Simulation summary

Formula	Symmetry	System	Theory	Remark	Result
rock-salt ZrN	Fm-3m	S migration by the vacancy mechanism, path: the lowest for long-range travel, on N's site, paired with a vacancy of N	PBEsol	a rival form or path lies close; not checked against measurements	migration volume ΔV$_m$ = ∂E$_m$/∂P 3.9 Å3; strain derivative of the migration barrier for biaxial strain in the (001) plane (tensile positive), minimum over orientations -411 meV/%; rate of change of the diffusion barrier with equibiaxial tensile strain in the (001) plane, highest value over orientations 49 meV/%; smallest signed change in migration barrier per unit tensile strain over all orientations, uniaxial stress along [100] -172 meV/%; maximum strain derivative of the migration barrier over orientations, uniaxial stress along [100] (tensile strain positive) 213 meV/%
MnP-type nickel monosilicide	-	vacancy-mediated Pt diffusion on the Ni sublattice, path: the lowest for long-range travel along one line	r2SCAN	a rival form or path lies close; not checked against measurements	migration volume ΔV$_m$ = ∂E$_m$/∂P 3.1 Å3; ∂E$_m$/∂ε$_{biax}$ in the (001) plane, tensile strain positive -9 meV/%; dE_m/dε (uniaxial stress ∥ [100], tensile ε > 0) 18 meV/%
wurtzite gallium mononitride	No. 186	vacancy-mediated In diffusion on the Ga sublattice, path: the lowest for long-range travel within one plane, charge -3	HSE06	a rival form or path lies close; not checked against measurements	migration volume ΔV$_m$ = ∂E$_m$/∂P -2.9 Å3; ∂E$_m$/∂ε$_{biax}$ in the (001) plane, tensile strain positive 68 meV/%; smallest signed change in migration barrier per unit tensile strain over all orientations, uniaxial stress along [100] -37 meV/%; maximum strain derivative of the migration barrier over orientations, uniaxial stress along [100] (tensile strain positive) 131 meV/%
Ta	Im-3m	O migration by the interstitial mechanism, path: the lowest for long-range travel	r2SCAN	the same calculation in PBEsol missed its lab check	migration volume ΔV$_m$ = ∂E$_m$/∂P 3.1 Å3; strain derivative of the migration barrier for biaxial strain in the (110) plane (tensile positive), minimum over orientations -47 meV/%; rate of change of the diffusion barrier with equibiaxial tensile strain in the (110) plane, highest value over orientations -19 meV/%; smallest signed change in migration barrier per unit tensile strain over all orientations, uniaxial stress along [100] -23 meV/%; maximum strain derivative of the migration barrier over orientations, uniaxial stress along [100] (tensile strain positive) 15 meV/%
cubic diamond (carbon)	-	interstitial Ga diffusion, path: the lowest for long-range travel along one line, charge +1	r2SCAN	a rival form or path lies close; this method missed its lab check	migration volume ΔV$_m$ = ∂E$_m$/∂P -0.5 Å3; strain derivative of the migration barrier for biaxial strain in the (001) plane (tensile positive), minimum over orientations -68 meV/%; rate of change of the diffusion barrier with equibiaxial tensile strain in the (001) plane, highest value over orientations 72 meV/%; smallest signed change in migration barrier per unit tensile strain over all orientations, uniaxial stress along [110] -460 meV/%; maximum strain derivative of the migration barrier over orientations, uniaxial stress along [110] (tensile strain positive) 393 meV/%
A-lanthanum sesquioxide	-	interstitial C diffusion, path: the lowest for long-range travel within one plane, charge -2	r2SCAN	a rival form or path lies close; not checked against measurements	migration volume ΔV$_m$ = ∂E$_m$/∂P 4.8 Å3; ∂E$_m$/∂ε$_{biax}$ in the (001) plane, tensile strain positive 135 meV/%; smallest signed change in migration barrier per unit tensile strain over all orientations, uniaxial stress along [100] -42 meV/%; maximum strain derivative of the migration barrier over orientations, uniaxial stress along [100] (tensile strain positive) 60 meV/%
diamond cubic elemental silicon	No. 227	interstitial Hf diffusion, path: the lowest for long-range travel, charge 0	PBEsol	a change of spin could lower the barrier; the same calculation in r2SCAN missed its lab check	migration volume ΔV$_m$ = ∂E$_m$/∂P 9.3 Å3; strain derivative of the migration barrier for biaxial strain in the (001) plane (tensile positive), minimum over orientations -78 meV/%; rate of change of the diffusion barrier with equibiaxial tensile strain in the (001) plane, highest value over orientations -41 meV/%; smallest signed change in migration barrier per unit tensile strain over all orientations, uniaxial stress along [110] -104 meV/%; maximum strain derivative of the migration barrier over orientations, uniaxial stress along [110] (tensile strain positive) 32 meV/%
aluminium (Al)	No. 225	vacancy-mediated Pt diffusion on the Al sublattice, path: the lowest for long-range travel	r2SCAN	the same calculation in PBEsol missed its lab check	migration volume ΔV$_m$ = ∂E$_m$/∂P 8.0 Å3; strain derivative of the migration barrier for biaxial strain in the (111) plane (tensile positive), minimum over orientations -78 meV/%; rate of change of the diffusion barrier with equibiaxial tensile strain in the (111) plane, highest value over orientations -31 meV/%; smallest signed change in migration barrier per unit tensile strain over all orientations, uniaxial stress along [100] -46 meV/%; maximum strain derivative of the migration barrier over orientations, uniaxial stress along [100] (tensile strain positive) -1 meV/%
HfZrO4	Pc	Ge migration by the interstitial mechanism, an ordered alloy, path: the lowest for long-range travel along one line, charge 0	r2SCAN	a rival form or path lies close; not checked against measurements	migration volume ΔV$_m$ = ∂E$_m$/∂P 3.0 Å3; ∂E$_m$/∂ε$_{biax}$ in the (001) plane, tensile strain positive -27 meV/%; dE_m/dε (uniaxial stress ∥ [100], tensile ε > 0) 70 meV/%
wurtzite AlN	P63mc	Sb migration by the interstitial mechanism, path: the lowest for long-range travel within one plane, charge -1	HSE06	depends on the cell's size; a rival form or path lies close; not checked against measurements	migration volume ΔV$_m$ = ∂E$_m$/∂P 2.4 Å3; ∂E$_m$/∂ε$_{biax}$ in the (001) plane, tensile strain positive 252 meV/%; smallest signed change in migration barrier per unit tensile strain over all orientations, uniaxial stress along [100] 84 meV/%; maximum strain derivative of the migration barrier over orientations, uniaxial stress along [100] (tensile strain positive) 101 meV/%
corundum (aluminum(III) oxide)	-	vacancy-mediated Cl diffusion on the O sublattice, path: the lowest for long-range travel within one plane, charge +1	r2SCAN	a rival form or path lies close; a doubtful electronic state; not checked against measurements	migration volume ΔV$_m$ = ∂E$_m$/∂P 4.9 Å3; ∂E$_m$/∂ε$_{biax}$ in the (001) plane, tensile strain positive -185 meV/%; smallest signed change in migration barrier per unit tensile strain over all orientations, uniaxial stress along [100] -116 meV/%; maximum strain derivative of the migration barrier over orientations, uniaxial stress along [100] (tensile strain positive) -37 meV/%
monoclinic gallium sesquioxide	-	vacancy-mediated Zr diffusion on the Ga sublattice, path: the lowest for long-range travel along one line, charge -2	PBEsol	depends on the cell's size; a rival form or path lies close; not checked against measurements	migration volume ΔV$_m$ = ∂E$_m$/∂P 0.7 Å3; ∂E$_m$/∂ε$_{biax}$ in the (001) plane, tensile strain positive 134 meV/%; dE_m/dε (uniaxial stress ∥ [100], tensile ε > 0) 96 meV/%